{"compound": "AgIrTe2", "space_group": "R-3m", "method": "DFT-r2SCAN", "theoretical band gap [eV]": 0.4}
{"compound": "BiAsSe2Te", "space_group": "C2/m", "method": "HSE06+D3(BJ)", "theoretical band gap [eV]": 0.8}
{"compound": "Ga5N2P3", "space_group": "Imm2", "method": "HSEsol", "theoretical band gap [eV]": 0.8}
{"compound": "AuAlS2", "space_group": "P2/c", "system": "(110) slab, 12.6-Å-thick slab", "method": "HISS", "theoretical band gap [eV]": 2.0}